DFT results

Calculations on substitutional tellurium on the bromine site (TeBr) in K3F2Br (Immm) (1 of 5 replaced) with r2SCAN (remark: doubtful: two programs disagree under PBEsol) yield a largest atomic spin magnetic moment of 0.748 μB.
With PBEsol, we obtain for a (110) slab of W5Ag2 intermetallic (C2/m) (d_slab = 8.7 Å) a surface energy σ of 2.86 J m⁻².
Calculations on a neutral vacancy on the iodine sublattice (VI) (next to 3 Sr) in a sheet of strontium calcium iodide Sr2CaI6 (45 atoms per supercell) with HSE06 (remark: doubtful) yield an E_vac − E_VBM of 4.23 eV.
Calculations on substitutional yttrium on the barium site (YBa) in cubic perovskite BaZrO3 (1 of 8 replaced) with rev-vdW-DF2 (remark: doubtful: it includes the strain energy of another functional's geometry) yield a substitution energy E_sub of 1.60 eV.
Calculations on PdAuSn8 intermetallic (P2/c) with r2SCAN yield a V/N of 24.8 Å³ per atom.
Calculations on a (101) slab of Rh2Pt intermetallic (I4/mmm) (d_slab = 10.5 Å) with rev-vdW-DF2 yield a WF of 5.17 eV.
Calculations on Sr6Te3S2Se (C2) with BLYP (remark: doubtful: it includes the strain energy of another functional's geometry) yield a formation energy referenced to the C2/m phases of Sr6S5Se and Sr6Te5Se of 36.34 meV per atom.
With r2SCAN, we obtain for Sn substituting for Ge in Li2ZnGeS4 (Pc) (1 in 4) a substitution energy E_sub of -0.04 eV.
Calculations on neutral interstitial hydrogen (H_i) in magnesium lanthanum palladium silicide MgLaPdSi2 (I-4m2) (25-atom supercell, elemental reference states) with PBEsol (remark: doubtful: a label or description may not fit the structure that was computed) yield a ΔEf of 0.19 eV.
Calculations on a (101) slab of Mg4Pd5Au intermetallic (P4/mmm) (d_slab = 12.6 Å) with r²SCAN+SOC yield a WF of 3.82 eV.
With HSE06, we obtain for a (001) slab of LiScSi2O6 (C2/c) (d_slab = 5.0 Å) an electron affinity of 2.49 eV.
With optB88-vdW, we obtain for Sr2AuAg3Al4 (C222) an average DOS within approximately ±0.4 eV of the Fermi level of 0.476 states/eV per atom.
With vdW-DF2, we obtain for a 2D sheet of SnAsTe3 (R3m) (2-layer stack) an average DOS within approximately ±0.2 eV of the Fermi level of 0.484 states/eV per atom.
With r2SCAN, we obtain for a (110) slab of Hf2RuZn intermetallic (P4/mmm) (d_slab = 13.6 Å) an average DOS within approximately ±0.2 eV of the Fermi level of 0.475 states/eV per atom.
Calculations on a 2D sheet of ordered GaSe0.5S0.5 (Pm) (1 ML) with TASK yield an E_vac − E_VBM of 6.23 eV.
Calculations on a (001) slab of Co2PdNi2 intermetallic (I4/mmm) (d_slab = 8.8 Å) with PET-OMat-S (machine-learned potential) yield a surface energy σ of 2.20 J m⁻².
With r2SCAN, we obtain for the lanthanum silver oxide LaAg2O4 (I41/a) a lattice parameter along the a axis of 6.089 Å and a unit-cell edge length c of 10.41 Å.
With PBEsol, we obtain for ordered Sn0.2Ge0.8S0.4Te0.6 (R3m) a V/N of 24.3 Å³ per atom.
With r2SCAN, we obtain for As substituting for N in Ti2ZnN (P63/mmc) (1 in 8) a substitution energy E_sub of 5.32 eV.
With r2SCAN, we obtain for a (110) slab of MgAgSn intermetallic (I4/mmm) (d_slab = 4.5 Å) an average nearest-neighbor distance of 2.901 Å, a height difference between the highest and lowest nuclei in the film of 2.463 Å and a minimum nearest-neighbour distance of 2.796 Å.
With PET-OMat-S (machine-learned potential), we obtain for substitutional antimony on the tin site (SbSn) in cadmium gallium tin oxide CdGa2SnO6 (C2/c) (1 of 4 replaced) a substitution energy E_sub of 0.99 eV.
Calculations on a neutral vacancy on the yttrium sublattice (VY) in yttrium aluminum germanide YAlGe (I4/mmm) (30-atom supercell, elemental reference states) with PBEsol (remark: doubtful) yield a ΔEf of 3.04 eV.
With r2SCAN, we obtain for a (010) slab of Ca2Zn3Al intermetallic (Cm) (d_slab = 6.7 Å) an average nearest-neighbor distance of 2.759 Å, a height difference between the highest and lowest nuclei in the film of 4.791 Å and a minimum nearest-neighbour distance of 2.582 Å.
As measured, CoFe (Pm-3m) has an ordered moment of 3 μB (CuZn type, for Fe, ordered state). Calculations on B2 CoFe (Pm-3m) with PBEsol yield a net spin magnetisation per cell of 71.29 μB and a largest atomic spin magnetic moment of 2.750 μB.